First-principles data

At the r2SCAN, by a search for non-collinear orders level, Mn2CuGa in Fm-3m shows a total magnetization from a noncollinear calculation of 4.83 μB per formula unit. According to r2SCAN meta-GGA, the Si₃Ta₄(411) surface in #220 has a surface energy γ of 2.1 J/m². According to r2SCAN meta-GGA, Mn₄NiPt₃ in #139 has a F₂ uptake by weight in the first reaction step of 2.9 %. According to rev-vdW-DF2, AuPSe₄ in #2 has a ΔHf of 0.0 eV per atom. At the r2SCAN+U level, FeO₄Ru in #109 shows a bulk modulus of 213 GPa. At the r2SCAN meta-GGA level, the (101̄4) face of CoB (cobalt monoboride) in #166 (NM calculation) shows a surface energy γ of 2.3 J/m². According to r2SCAN+rVV10, GeSnSr in #164 has a bulk modulus of 47 GPa. According to G0W0 with spin-orbit coupling, Be₃F₁₂O₁₆SeTe₈ in #6 has a theoretical band gap Eg of 6.1 eV. According to r2SCAN+rVV10, CuMnVSe4 in P4122 has a ρ_calc of 5.80 g/cm³, a decomposition energy ΔEd (compound minus competing phases) of 9 meV per atom, a cohesive energy (E_coh) of 4.06 eV per atom and a DOS at the Fermi level of 0.35 per eV per atom. At the HSE06 hybrid DFT level, AtCrTe in #109 shows a theoretical smallest valence-to-conduction band separation at the same k-point of 1.06 eV. At the r2SCAN meta-GGA level, MoN₄Yb₂ in #62 shows a magnetic moment per atom of 0.2 μB per atom. At the r2SCAN meta-GGA level, CrLi₂NbO₄ in #194 shows a ρ_calc of 5.08 g/cm³, a decomposition energy ΔEd (compound minus competing phases) of 0 meV per atom and a cohesive energy (E_coh) of 5.57 eV per atom.